Computed values

Formula; Symmetry; System; Theory; Result
UPt₄B; P6/mmm, hexagonal; -; r2SCAN meta-GGA; "density of states within about 0.4 eV of the Fermi level 0.911 states/eV per atom; spin polarisation near the Fermi level 66.48 %; largest spin moment on one atom 2.469 μB"
Y3TaO7; P-1; -; DD-RSH-CAM; "calculated widest gap near the Fermi level 6.541 eV; calculated gap between filled and empty levels 6.541 eV"
Sc₄NS; C2/m, monoclinic; phosphorus-on-sulfur substitution, 1 in 6; r2SCAN meta-GGA; substitution energy 1.01 eV
Ru₂Co₅; -; film with its surfaces parallel to the (0001) planes, about 14 Å thick ({111} on the underlying cubic axes), with Cu for the outermost Ru; HSE06 hybrid DFT; net moment 1.39 μB per atom